Computed values

Within r2SCAN meta-GGA, ZnPtSr2 (Amm2) is found to have an elastic constant C11 of 69.7 GPa, an elastic constant C12 of 26.3 GPa, an elastic constant C13 of 26.0 GPa, an elastic constant C22 of 59.8 GPa, an elastic constant C23 of 28.1 GPa and an elastic constant C33 of 51.7 GPa. BaZnO2 (P3121) was studied in r2SCAN meta-GGA, where its conduction-band effective mass equals 0.40 m_e. Within r2SCAN meta-GGA, Al4Zr5 (P6_3/mcm) is found to have a volume-normalized absorption cross section of a small nanosphere in water (400–700 nm) of 15 μm²/μm³ and a volume-normalized absorption cross section of a small nanosphere in water (700–1350 nm) of 5.3 μm²/μm³. Zn2PdMg2 (C2/c) was studied in r2SCAN meta-GGA, where its unscreened free-electron (Drude) plasma energy equals 6.44 eV, its lowest of the three principal unscreened plasma energies equals 5.78 eV, its lowest volume plasmon energy Ep equals 11.77 eV, its −ε1/ε2 at 633 nm equals 1.2, its fraction of incident sunlight absorbed by an opaque specimen equals 23 % and its fraction of daylight transmitted by a 10-nm-thick film equals 29 %. Within r2SCAN meta-GGA, Ru2NaO4 (Pnma) is found to have an intraband plasma frequency of 1.37 eV, an rms Fermi velocity ⟨v_F²⟩^(1/2) of 1.68 ×10⁵ m/s, a product of resistivity and mean free path of 47.6 ×10⁻¹⁶ Ω m², a minimum plasma energy ħω_p of 0.34 eV, an ωp,max of 2.31 eV and an electrical resistivity times electron mean free path (ρ·λ) for transport along the best axis of 16.8 ×10⁻¹⁶ Ω m². AgC2S2O6F6 (silver(II) triflate) (P-1) was studied in r²SCAN+rVV10, where its in-plane electron mass equals 4.4 m_e, its electron effective mass for density of states calculations equals 12 m_e, its Nc at room temperature equals 1e+21 per cm³, its effective mass of a hole (m*h) equals 3.9 m_e, its in-plane mh* equals 2.6 m_e and its hole DOS mass mdh equals 5.5 m_e. Zn6NiBa2 (P-3m1) was studied in r2SCAN meta-GGA, where its mean Ba Bader volume equals 28.5 Å³, its mean Ni Bader volume equals 17.9 Å³ and its mean Zn Bader volume equals 22.7 Å³. RuAcRa2O6 (R-3) was studied in r2SCAN meta-GGA, where its net magnetization equals 0.00 μ_B/atom.